Calculated properties

Task: estimate the rev-vdW-DF2 result for CH3CC(O)CCHCHC adsorbed on Ir(111).
Answer: d(C_ads–Ir_surf), shortest 1.99 Å, longest carbon-carbon bond length in the adsorbate 1.51 Å and r(C–O) within the adsorbate 1.23 Å